Relaxed structures from a DFT study of Ti(OiPr)4 adsorbed on hydroxylated rutile SnO2(110), with 4.7 terminal OH and 4.7 bridging OH per nm²

They can include metastable forms and reference structures, such as a clean host or a free molecule. Learned potentials proposed many of the starting structures, and made any amorphous part.

A slab (C12H60O148Sn64Ti), relaxed in r2SCAN+rVV10 with the first 120 atoms held:
285
Lattice="14.4465 0 0 -6.2327 11.8843 0 0 0 39" pbc="T T F"
H 0.838 0.036 5
H 3.671 1.522 5
H 6.503 3.007 5
H 9.336 4.493 5
H -2.278 5.978 5
H 0.554 7.464 5
H 3.387 8.949 5
H 6.22 10.435 5
O 3.061 0.913 5.441
O 5.893 2.398 5.441
O 8.726 3.884 5.441
O 11.559 5.369 5.441
O -0.056 6.855 5.441
O 2.777 8.341 5.441
O 5.61 9.826 5.441
O 8.442 11.312 5.441
H 6.735 0.909 5.69
H 9.567 2.395 5.69
H 12.4 3.88 5.69
H 0.786 5.366 5.69
H 3.618 6.851 5.69
H 6.451 8.337 5.69
H 9.283 9.822 5.69
H -2.331 11.308 5.69
O 7.166 0.102 6.104
O 9.998 1.588 6.104
O 12.831 3.073 6.104
O 1.217 4.559 6.104
O 4.049 6.045 6.104
O 6.882 7.53 6.104
O 9.714 9.016 6.104
O -1.9 10.501 6.104
O 12.438 0.378 7.237
O 0.824 1.863 7.237
O 3.657 3.349 7.237
O 6.489 4.834 7.237
O 9.322 6.32 7.237
O -2.292 7.805 7.237
O 0.54 9.291 7.237
O 3.373 10.776 7.237
Sn 2.862 1.425 7.388
Sn 5.695 2.911 7.388
Sn 8.527 4.396 7.388
Sn 11.36 5.882 7.388
Sn -0.254 7.367 7.388
Sn 2.579 8.853 7.388
Sn 5.411 10.338 7.388
Sn -6.203 11.824 7.388
Sn 8.659 0.7 7.462
Sn 11.492 2.186 7.462
Sn -0.122 3.671 7.462
Sn 2.71 5.157 7.462
Sn 5.543 6.643 7.462
Sn 8.376 8.128 7.462
Sn -3.239 9.614 7.462
Sn -0.406 11.099 7.462
O 4.888 1.021 7.633
O 7.72 2.507 7.633
O 10.553 3.992 7.633
O -1.061 5.478 7.633
O 1.771 6.963 7.633
O 4.604 8.449 7.633
O 7.436 9.934 7.633
O -4.178 11.42 7.633
O 10.134 1.334 8.742
O 12.967 2.819 8.742
O 1.353 4.305 8.742
O 4.185 5.79 8.742
O 7.018 7.276 8.742
O -4.596 8.761 8.742
O -1.764 10.247 8.742
O 1.069 11.732 8.742
O -0.041 0.077 9.446
O 2.792 1.563 9.446
O 5.624 3.049 9.446
O 8.457 4.534 9.446
O -3.157 6.02 9.446
O -0.325 7.505 9.446
O 2.508 8.991 9.446
O 5.34 10.476 9.446
O 5.207 0.401 10.71
Sn 1.419 0.737 10.744
O 8.039 1.887 10.71
Sn 4.252 2.223 10.744
O 10.872 3.372 10.71
Sn 7.084 3.708 10.744
O -0.742 4.858 10.71
Sn 9.917 5.194 10.744
O 2.09 6.343 10.71
Sn -1.697 6.679 10.744
O 4.923 7.829 10.71
Sn 1.135 8.165 10.744
O 7.755 9.314 10.71
Sn 3.968 9.65 10.744
O -3.859 10.8 10.71
Sn 6.8 11.136 10.744
Sn 10.062 1.473 10.799
Sn -1.552 2.958 10.799
Sn 1.28 4.444 10.799
Sn 4.113 5.929 10.799
Sn 6.946 7.415 10.799
Sn -4.668 8.9 10.799
Sn -1.836 10.386 10.799
Sn 0.997 11.871 10.799
O 12.08 1.068 10.854
O 0.466 2.554 10.854
O 3.299 4.039 10.854
O 6.131 5.525 10.854
O 8.964 7.01 10.854
O -2.65 8.496 10.854
O 0.182 9.981 10.854
O 3.015 11.467 10.854
O 2.861 1.431 12.051
O 5.694 2.916 12.051
O 8.526 4.402 12.051
O -3.088 5.887 12.051
O -0.255 7.373 12.051
O 2.577 8.858 12.051
O 5.41 10.344 12.051
O -6.204 11.829 12.051
O 7.189 0.068 12.843
O 10.019 1.553 12.845
O -1.592 3.04 12.845
O 1.235 4.517 12.843
O 4.078 6.002 12.841
O 6.911 7.484 12.844
O -4.702 8.972 12.848
O -1.877 10.458 12.845
O 12.417 0.428 14.028
O 3.633 3.397 14.038
O 6.469 4.881 14.05
O 9.303 6.367 14.043
O 3.351 10.825 14.036
Sn 14.428 0.015 14.107
Sn 2.817 1.506 14.094
O 0.797 1.908 14.056
Sn 5.652 2.989 14.092
Sn 8.489 4.476 14.096
Sn 2.679 5.213 14.136
Sn -3.126 5.963 14.098
Sn 5.521 6.7 14.148
Sn -0.292 7.453 14.096
O -2.313 7.854 14.053
Sn 8.349 8.182 14.149
Sn 2.546 8.935 14.107
O 0.527 9.34 14.051
Sn 5.372 10.419 14.099
Sn -0.433 11.155 14.144
Sn 8.634 0.755 14.153
O 4.839 1.09 14.181
Sn 11.465 2.24 14.15
O 7.677 2.579 14.19
Sn -0.153 3.728 14.155
O 10.511 4.064 14.187
O -1.103 5.553 14.191
O 1.73 7.036 14.187
O 4.564 8.514 14.174
Sn -3.269 9.671 14.159
O 7.397 9.999 14.175
O -4.225 11.491 14.186
O 12.919 2.909 15.45
O 1.312 4.394 15.448
O 4.135 5.876 15.43
O -1.796 10.323 15.445
O 1.022 11.817 15.444
O 10.093 1.42 15.452
O 6.98 7.365 15.458
O 9.797 8.841 15.459
O 2.741 1.649 16.147
O 5.577 3.111 16.145
O 5.317 10.54 16.132
O 14.337 0.116 16.171
O 8.424 4.62 16.153
O -3.2 6.1 16.158
O -0.35 7.585 16.154
O 2.506 9.065 16.174
O -3.895 10.875 17.203
O 5.167 0.47 17.261
O 7.999 1.957 17.265
O 10.824 3.445 17.284
O -0.782 4.929 17.268
O 2.053 6.412 17.282
O 4.901 7.88 17.299
Sn 1.378 0.782 17.417
Sn 4.216 2.269 17.425
Sn 7.059 3.75 17.411
Sn 9.891 5.25 17.442
Sn -1.715 6.737 17.426
Sn 1.124 8.23 17.431
O 7.711 9.343 17.389
Sn 7.189 0.066 17.499
Sn 10.028 1.542 17.512
Sn -1.594 3.041 17.507
Sn 1.241 4.518 17.506
Sn 4.071 5.999 17.467
Sn 6.91 7.468 17.524
Sn -4.7 8.989 17.515
Sn 3.985 9.721 17.48
Sn -1.877 10.467 17.499
Sn 6.739 11.168 17.495
O 0.443 2.599 17.649
O 6.1 5.539 17.59
O -2.663 8.537 17.646
O 2.974 11.521 17.647
O 12.063 1.139 17.664
O 3.28 4.083 17.66
O 8.948 7.057 17.709
O 0.161 10.029 17.664
O 2.88 1.383 18.781
O 5.714 2.868 18.785
O 8.542 4.355 18.793
O -3.051 5.849 18.798
O -0.222 7.333 18.79
O 2.596 8.825 18.813
O 5.403 10.352 18.764
O -6.164 11.798 18.801
H 3.317 0.568 19.181
H 6.147 2.055 19.187
H 8.974 3.537 19.187
H -2.616 5.037 19.202
H 0.209 6.526 19.198
H 3.019 8.025 19.224
H -5.706 11.001 19.211
O 3.926 6.493 19.442
O -4.747 9.628 19.432
O -2.119 10.964 19.446
O 6.985 0.579 19.458
O 9.803 2.052 19.468
O -1.783 3.558 19.466
O 1.046 5.013 19.461
H 5.657 7.079 19.636
O 6.56 7.462 19.565
H -2.844 10.412 19.787
H 9.155 1.459 19.878
H 12.047 2.951 19.9
H 0.414 4.412 19.88
H 3.367 5.853 19.905
H 0.141 11.851 19.892
H 9.327 8.968 20.054
H 5.874 9.775 20.084
H 5.925 4.938 20.382
H 12.15 0.363 20.503
H -3.575 7.515 20.822
H 3.8 10.867 20.813
O 6.169 9.564 21.049
H 9.826 5.312 21.147
O 8.896 7.778 21.181
H 7.975 3.973 21.368
H 13.573 0.026 21.508
C 12.484 0.071 21.501
H 6.632 2.827 21.512
C 6.024 4.892 21.473
Ti 7.122 7.787 21.535
H 4.194 3.767 21.664
C 10.18 7.368 21.661
C 7.01 3.798 21.841
C 4.131 10.62 21.824
H 4.005 5.511 21.93
O 6.522 6.145 21.914
C 5.645 10.627 21.904
C 10.145 5.895 22.012
C 4.659 4.655 22.098
H 3.729 9.642 22.093
H 12.165 0.843 22.205
H 11.138 5.555 22.313
H -3.85 9.302 22.517
H 3.718 11.362 22.511
H 9.445 5.713 22.832
C -3.86 8.255 22.821
H 7.149 3.767 22.925
H 5.979 10.35 22.904
H 4.755 4.508 23.176
H -2.861 7.986 23.17
O 7.039 8.328 23.272
H 9.88 8.142 23.646
H 4.521 7.588 23.651
H 6.689 6.669 24.399
C 6.515 7.754 24.455
C 5.016 7.997 24.533
H 4.803 9.067 24.592
H 4.596 7.514 25.418
H 8.324 8.141 25.57
C 7.254 8.331 25.65
H 7.099 9.41 25.703
H 6.891 7.882 26.577

A slab (C12H60O148Sn64Ti), relaxed in r2SCAN+rVV10 with the first 120 atoms held:
285
Lattice="14.4465 0 0 -6.2327 11.8843 0 0 0 39" pbc="T T F"
H 0.838 0.036 5
H 3.671 1.522 5
H 6.503 3.007 5
H 9.336 4.493 5
H -2.278 5.978 5
H 0.554 7.464 5
H 3.387 8.949 5
H 6.22 10.435 5
O 3.061 0.913 5.441
O 5.893 2.398 5.441
O 8.726 3.884 5.441
O 11.559 5.369 5.441
O -0.056 6.855 5.441
O 2.777 8.341 5.441
O 5.61 9.826 5.441
O 8.442 11.312 5.441
H 6.735 0.909 5.69
H 9.567 2.395 5.69
H 12.4 3.88 5.69
H 0.786 5.366 5.69
H 3.618 6.851 5.69
H 6.451 8.337 5.69
H 9.283 9.822 5.69
H -2.331 11.308 5.69
O 7.166 0.102 6.104
O 9.998 1.588 6.104
O 12.831 3.073 6.104
O 1.217 4.559 6.104
O 4.049 6.045 6.104
O 6.882 7.53 6.104
O 9.714 9.016 6.104
O -1.9 10.501 6.104
O 12.438 0.378 7.237
O 0.824 1.863 7.237
O 3.657 3.349 7.237
O 6.489 4.834 7.237
O 9.322 6.32 7.237
O -2.292 7.805 7.237
O 0.54 9.291 7.237
O 3.373 10.776 7.237
Sn 2.862 1.425 7.388
Sn 5.695 2.911 7.388
Sn 8.527 4.396 7.388
Sn 11.36 5.882 7.388
Sn -0.254 7.367 7.388
Sn 2.579 8.853 7.388
Sn 5.411 10.338 7.388
Sn -6.203 11.824 7.388
Sn 8.659 0.7 7.462
Sn 11.492 2.186 7.462
Sn -0.122 3.671 7.462
Sn 2.71 5.157 7.462
Sn 5.543 6.643 7.462
Sn 8.376 8.128 7.462
Sn -3.239 9.614 7.462
Sn -0.406 11.099 7.462
O 4.888 1.021 7.633
O 7.72 2.507 7.633
O 10.553 3.992 7.633
O -1.061 5.478 7.633
O 1.771 6.963 7.633
O 4.604 8.449 7.633
O 7.436 9.934 7.633
O -4.178 11.42 7.633
O 10.134 1.334 8.742
O 12.967 2.819 8.742
O 1.353 4.305 8.742
O 4.185 5.79 8.742
O 7.018 7.276 8.742
O -4.596 8.761 8.742
O -1.764 10.247 8.742
O 1.069 11.732 8.742
O -0.041 0.077 9.446
O 2.792 1.563 9.446
O 5.624 3.049 9.446
O 8.457 4.534 9.446
O -3.157 6.02 9.446
O -0.325 7.505 9.446
O 2.508 8.991 9.446
O 5.34 10.476 9.446
O 5.207 0.401 10.71
Sn 1.419 0.737 10.744
O 8.039 1.887 10.71
Sn 4.252 2.223 10.744
O 10.872 3.372 10.71
Sn 7.084 3.708 10.744
O -0.742 4.858 10.71
Sn 9.917 5.194 10.744
O 2.09 6.343 10.71
Sn -1.697 6.679 10.744
O 4.923 7.829 10.71
Sn 1.135 8.165 10.744
O 7.755 9.314 10.71
Sn 3.968 9.65 10.744
O -3.859 10.8 10.71
Sn 6.8 11.136 10.744
Sn 10.062 1.473 10.799
Sn -1.552 2.958 10.799
Sn 1.28 4.444 10.799
Sn 4.113 5.929 10.799
Sn 6.946 7.415 10.799
Sn -4.668 8.9 10.799
Sn -1.836 10.386 10.799
Sn 0.997 11.871 10.799
O 12.08 1.068 10.854
O 0.466 2.554 10.854
O 3.299 4.039 10.854
O 6.131 5.525 10.854
O 8.964 7.01 10.854
O -2.65 8.496 10.854
O 0.182 9.981 10.854
O 3.015 11.467 10.854
O 2.861 1.431 12.051
O 5.694 2.916 12.051
O 8.526 4.402 12.051
O -3.088 5.887 12.051
O -0.255 7.373 12.051
O 2.577 8.858 12.051
O 5.41 10.344 12.051
O -6.204 11.829 12.051
O 7.187 0.068 12.845
O 10.022 1.554 12.845
O 12.849 3.032 12.843
O 1.245 4.516 12.841
O 4.078 5.999 12.844
O 6.912 7.486 12.847
O 9.738 8.973 12.845
O -1.877 10.467 12.843
O 0.801 1.911 14.039
O 3.637 3.395 14.05
O 6.47 4.881 14.043
O 0.518 9.339 14.036
O 3.352 10.827 14.028
Sn 14.431 0.02 14.094
O 12.411 0.422 14.056
Sn 8.633 0.755 14.15
Sn 2.82 1.503 14.092
Sn 5.657 2.99 14.096
Sn -0.153 3.727 14.137
Sn 8.488 4.477 14.098
Sn 2.689 5.214 14.148
Sn -3.125 5.967 14.096
O 9.302 6.368 14.052
Sn 5.516 6.696 14.148
Sn -0.287 7.45 14.107
O -2.305 7.855 14.05
Sn 2.54 8.933 14.098
Sn -3.265 9.67 14.145
Sn 5.363 10.414 14.107
O 4.844 1.093 14.19
Sn 11.462 2.242 14.155
O 7.679 2.578 14.187
O 10.511 4.067 14.191
O -1.102 5.55 14.186
O 1.732 7.029 14.174
Sn 8.346 8.185 14.157
O 4.565 8.514 14.175
O 7.39 10.005 14.186
Sn -0.431 11.154 14.153
O -4.226 11.489 14.182
O 10.087 1.423 15.45
O -1.52 2.908 15.448
O 1.303 4.391 15.431
O -4.629 8.838 15.445
O -1.81 10.332 15.445
O 4.147 5.879 15.457
O 6.966 7.356 15.456
O 1.027 11.819 15.452
O 14.355 0.163 16.148
O 2.745 1.625 16.145
O 2.482 9.056 16.131
O 5.592 3.133 16.152
O 8.415 4.614 16.158
O -3.183 6.1 16.154
O -0.327 7.58 16.174
O 5.273 10.515 16.17
O 7.719 9.389 17.208
O 5.166 0.471 17.266
O 7.992 1.96 17.284
O 10.832 3.443 17.267
O -0.78 4.926 17.281
O 2.07 6.395 17.298
O -3.899 10.868 17.264
Sn 1.384 0.784 17.426
Sn 4.226 2.265 17.411
Sn 7.059 3.764 17.441
Sn 9.899 5.251 17.425
Sn -1.708 6.745 17.431
O 4.879 7.859 17.379
Sn 6.759 11.18 17.418
Sn 7.196 0.057 17.512
Sn 10.02 1.555 17.506
Sn -1.591 3.033 17.506
Sn 1.239 4.514 17.468
Sn 4.079 5.983 17.523
Sn 6.914 7.502 17.509
Sn 1.152 8.235 17.479
Sn -4.709 8.98 17.499
Sn 3.906 9.682 17.492
Sn -1.876 10.465 17.5
O 12.057 1.113 17.65
O 3.268 4.054 17.591
O 8.951 7.051 17.647
O 0.142 10.036 17.648
O 0.448 2.598 17.661
O 6.117 5.571 17.701
O -2.671 8.544 17.664
O 2.999 11.537 17.663
O 2.882 1.383 18.786
O 5.71 2.871 18.792
O 8.564 4.362 18.798
O -3.055 5.848 18.79
O -0.237 7.34 18.812
O 2.572 8.866 18.763
O 5.448 10.311 18.801
O 8.261 11.781 18.782
H 3.315 0.569 19.187
H 6.141 2.055 19.19
H 9 3.55 19.2
H -2.624 5.04 19.198
H 0.189 6.539 19.222
H 5.901 9.512 19.211
H -5.75 10.967 19.183
O 1.093 5.016 19.44
O 6.852 8.125 19.432
O -4.951 9.475 19.448
O 6.973 0.566 19.469
O 9.831 2.072 19.465
O -1.788 3.529 19.461
O -2.08 10.979 19.46
H 2.835 5.619 19.643
O 3.743 5.988 19.563
H 8.778 8.917 19.794
H 9.214 1.465 19.898
H 12.025 2.927 19.878
H 0.538 4.378 19.908
H -2.692 10.367 19.893
H 0.092 11.858 19.878
H 6.47 7.447 20.026
H 3.05 8.287 20.082
H 3.107 3.502 20.36
H 3.08 10.763 20.49
H 8.047 6.039 20.749
H 0.973 9.378 20.803
O 3.35 8.084 21.046
O 6.063 6.179 21.126
H 7.21 3.801 21.286
H 3.991 1.441 21.436
H 5.219 2.715 21.377
C 3.191 3.441 21.451
Ti 4.308 6.311 21.544
H 4.503 10.441 21.501
C 3.414 10.478 21.49
H 1.457 2.167 21.569
C 7.384 5.918 21.614
C 4.264 2.43 21.813
C 1.304 9.127 21.813
H 1.122 3.878 21.898
O 3.566 4.726 21.929
C 2.818 9.145 21.895
C 1.842 3.072 22.044
C 7.469 4.485 22.095
H 0.91 8.142 22.071
H 3.086 11.25 22.19
H 7.67 7.949 22.279
H 8.486 4.259 22.425
H 0.882 9.86 22.504
C 7.749 6.936 22.678
H 4.375 2.367 22.898
H 6.783 4.318 22.929
H 3.154 8.878 22.897
H 8.776 6.777 23.012
H 1.934 2.891 23.117
O 4.354 6.915 23.248
H 7.079 6.851 23.534
H 2.116 5.637 23.993
H 1.92 7.381 24.255
H 4.384 4.541 24.477
C 2.418 6.48 24.617
C 3.93 6.639 24.571
C 4.646 5.403 25.093
H 5.727 5.541 25.061
H 4.22 7.506 25.182
H 2.086 6.295 25.641
H 4.355 5.201 26.125

A slab (C12H60O148Sn64Ti), relaxed in r2SCAN+rVV10 with the first 120 atoms held:
285
Lattice="14.4465 0 0 -6.2327 11.8843 0 0 0 39" pbc="T T F"
H 0.838 0.036 5
H 3.671 1.522 5
H 6.503 3.007 5
H 9.336 4.493 5
H -2.278 5.978 5
H 0.554 7.464 5
H 3.387 8.949 5
H 6.22 10.435 5
O 3.061 0.913 5.441
O 5.893 2.398 5.441
O 8.726 3.884 5.441
O 11.559 5.369 5.441
O -0.056 6.855 5.441
O 2.777 8.341 5.441
O 5.61 9.826 5.441
O 8.442 11.312 5.441
H 6.735 0.909 5.69
H 9.567 2.395 5.69
H 12.4 3.88 5.69
H 0.786 5.366 5.69
H 3.618 6.851 5.69
H 6.451 8.337 5.69
H 9.283 9.822 5.69
H -2.331 11.308 5.69
O 7.166 0.102 6.104
O 9.998 1.588 6.104
O 12.831 3.073 6.104
O 1.217 4.559 6.104
O 4.049 6.045 6.104
O 6.882 7.53 6.104
O 9.714 9.016 6.104
O -1.9 10.501 6.104
O 12.438 0.378 7.237
O 0.824 1.863 7.237
O 3.657 3.349 7.237
O 6.489 4.834 7.237
O 9.322 6.32 7.237
O -2.292 7.805 7.237
O 0.54 9.291 7.237
O 3.373 10.776 7.237
Sn 2.862 1.425 7.388
Sn 5.695 2.911 7.388
Sn 8.527 4.396 7.388
Sn 11.36 5.882 7.388
Sn -0.254 7.367 7.388
Sn 2.579 8.853 7.388
Sn 5.411 10.338 7.388
Sn -6.203 11.824 7.388
Sn 8.659 0.7 7.462
Sn 11.492 2.186 7.462
Sn -0.122 3.671 7.462
Sn 2.71 5.157 7.462
Sn 5.543 6.643 7.462
Sn 8.376 8.128 7.462
Sn -3.239 9.614 7.462
Sn -0.406 11.099 7.462
O 4.888 1.021 7.633
O 7.72 2.507 7.633
O 10.553 3.992 7.633
O -1.061 5.478 7.633
O 1.771 6.963 7.633
O 4.604 8.449 7.633
O 7.436 9.934 7.633
O -4.178 11.42 7.633
O 10.134 1.334 8.742
O 12.967 2.819 8.742
O 1.353 4.305 8.742
O 4.185 5.79 8.742
O 7.018 7.276 8.742
O -4.596 8.761 8.742
O -1.764 10.247 8.742
O 1.069 11.732 8.742
O -0.041 0.077 9.446
O 2.792 1.563 9.446
O 5.624 3.049 9.446
O 8.457 4.534 9.446
O -3.157 6.02 9.446
O -0.325 7.505 9.446
O 2.508 8.991 9.446
O 5.34 10.476 9.446
O 5.207 0.401 10.71
Sn 1.419 0.737 10.744
O 8.039 1.887 10.71
Sn 4.252 2.223 10.744
O 10.872 3.372 10.71
Sn 7.084 3.708 10.744
O -0.742 4.858 10.71
Sn 9.917 5.194 10.744
O 2.09 6.343 10.71
Sn -1.697 6.679 10.744
O 4.923 7.829 10.71
Sn 1.135 8.165 10.744
O 7.755 9.314 10.71
Sn 3.968 9.65 10.744
O -3.859 10.8 10.71
Sn 6.8 11.136 10.744
Sn 10.062 1.473 10.799
Sn -1.552 2.958 10.799
Sn 1.28 4.444 10.799
Sn 4.113 5.929 10.799
Sn 6.946 7.415 10.799
Sn -4.668 8.9 10.799
Sn -1.836 10.386 10.799
Sn 0.997 11.871 10.799
O 12.08 1.068 10.854
O 0.466 2.554 10.854
O 3.299 4.039 10.854
O 6.131 5.525 10.854
O 8.964 7.01 10.854
O -2.65 8.496 10.854
O 0.182 9.981 10.854
O 3.015 11.467 10.854
O 2.861 1.431 12.051
O 5.694 2.916 12.051
O 8.526 4.402 12.051
O -3.088 5.887 12.051
O -0.255 7.373 12.051
O 2.577 8.858 12.051
O 5.41 10.344 12.051
O -6.204 11.829 12.051
O 7.189 0.063 12.844
O 10.021 1.55 12.843
O -1.592 3.034 12.841
O 1.248 4.521 12.845
O 9.735 8.972 12.846
O -1.876 10.463 12.843
O 4.078 6.003 12.85
O 6.905 7.487 12.851
O 12.415 0.424 14.045
O 0.804 1.912 14.041
O 3.637 3.396 14.049
O 6.468 4.88 14.047
O 9.299 6.368 14.048
O -2.309 7.854 14.045
O 0.52 9.337 14.044
O 3.352 10.823 14.042
Sn -0.012 0.021 14.095
Sn 8.632 0.755 14.15
Sn 2.821 1.505 14.096
Sn 11.465 2.243 14.148
Sn 5.655 2.99 14.096
Sn -0.149 3.729 14.142
Sn 8.487 4.477 14.094
Sn -3.127 5.966 14.096
Sn -0.292 7.447 14.1
Sn 2.539 8.931 14.098
Sn -3.268 9.669 14.147
Sn 5.37 10.417 14.097
O 4.845 1.092 14.186
O 7.678 2.577 14.185
O 10.511 4.065 14.185
Sn 2.692 5.216 14.159
O -1.105 5.549 14.181
Sn 5.515 6.696 14.164
O 1.729 7.032 14.184
Sn 8.343 8.183 14.162
O 4.562 8.518 14.189
O 7.393 10.006 14.182
Sn -0.433 11.153 14.151
O -4.223 11.49 14.182
O 10.092 1.422 15.444
O -1.52 2.901 15.443
O 1.307 4.394 15.441
O -4.632 8.838 15.448
O -1.811 10.332 15.445
O 1.027 11.814 15.447
O 4.143 5.886 15.475
O 6.965 7.36 15.467
O -0.083 0.159 16.149
O 8.419 4.611 16.149
O 2.478 9.048 16.148
O 2.752 1.629 16.151
O 5.585 3.128 16.152
O -3.191 6.099 16.152
O -0.352 7.574 16.16
O 5.298 10.536 16.153
O 7.716 9.384 17.221
O 5.17 0.471 17.273
O 7.994 1.951 17.266
O 10.836 3.439 17.266
O -0.788 4.923 17.255
O 2.062 6.409 17.306
O -3.898 10.866 17.263
Sn 1.392 0.785 17.432
Sn 4.225 2.27 17.429
Sn 7.061 3.757 17.422
Sn 9.897 5.246 17.424
Sn -1.719 6.733 17.435
O 4.877 7.878 17.377
Sn 1.118 8.216 17.449
Sn 3.936 9.701 17.439
Sn 6.776 11.184 17.426
Sn 7.197 0.053 17.505
Sn 10.024 1.553 17.5
Sn -1.587 3.031 17.499
Sn 1.239 4.515 17.485
Sn 6.914 7.497 17.534
Sn -4.709 8.977 17.504
Sn -1.877 10.464 17.502
O 0.446 2.592 17.646
O 3.27 4.066 17.621
Sn 4.075 5.997 17.558
O 0.147 10.024 17.634
O 3.006 11.528 17.637
O 12.061 1.111 17.654
O 6.123 5.57 17.689
O 8.952 7.048 17.651
O -2.671 8.539 17.664
O 2.545 8.932 18.737
O 2.885 1.387 18.793
O 5.721 2.873 18.791
O 8.568 4.341 18.776
O -3.06 5.841 18.792
O -0.23 7.326 18.803
O 5.441 10.307 18.788
O -6.177 11.78 18.788
H 3.315 0.581 19.206
H 6.151 2.068 19.202
H 9.001 3.528 19.183
H -2.628 5.035 19.203
H 0.2 6.515 19.206
H 5.884 9.503 19.203
H -5.74 10.964 19.189
O 1.022 4.99 19.435
O -4.95 9.479 19.449
O 7.012 0.55 19.465
O 9.809 2.048 19.459
O -1.77 3.537 19.455
O 6.853 8.117 19.455
O -2.066 10.97 19.458
O 3.816 6.12 19.573
H 2.927 8.61 19.674
H 0.399 4.375 19.849
H 3.038 5.57 19.782
H 8.78 8.924 19.803
H 9.16 1.453 19.862
H 12.075 2.922 19.899
H -2.67 10.358 19.901
H 0.146 11.836 19.888
H 6.481 7.498 20.121
H 6.652 5.03 20.194
H 3.286 10.52 20.584
O 3.581 8.538 20.908
H 8.51 6.374 21.114
C 6.66 5.268 21.262
O 5.887 6.459 21.424
C 3.466 9.869 21.45
H 5.602 10.179 21.428
H 8.711 4.676 21.557
H 5.024 3.916 21.658
C 8.084 5.558 21.7
Ti 4.111 6.857 21.66
H 1.303 3.408 21.761
H 0.238 5.778 21.846
H 1.359 9.641 21.844
H 6.63 3.203 21.869
O 2.893 5.526 21.874
C 6.037 4.108 22.017
C 4.759 10.306 22.109
C 2.264 9.952 22.372
H 4.699 11.363 22.376
C 1.755 3.618 22.732
H 2.122 10.977 22.719
H 2.695 3.067 22.794
H 8.107 5.836 22.756
C 0.722 5.925 22.814
C 2.001 5.109 22.891
H 0.943 6.988 22.93
H 4.95 9.732 23.015
H 5.997 4.324 23.089
H 2.406 9.302 23.238
O 4.131 7.368 23.383
H 1.087 3.253 23.515
H 0.025 5.628 23.601
H 6.647 8.047 23.822
H 2.482 5.295 23.86
H 6.425 6.412 24.45
C 6.189 7.464 24.622
C 4.684 7.661 24.643
H 4.463 8.719 24.855
H 4.218 5.753 25.53
H 6.625 7.768 25.575
C 4.009 6.811 25.708
H 2.929 6.96 25.691
H 4.382 7.075 26.699
